RuAuAl2 (#123); r2SCAN; states at the Fermi level per eV per atom of its element (Ru 4d): 0.42; states at the Fermi level per eV per atom of its element (Au 5d): 0.090; states at the Fermi level per eV per atom of its element (Al 3p): 0.17
AuSnIrS3 (#63); r2SCAN; calculated band gap: 0.00 eV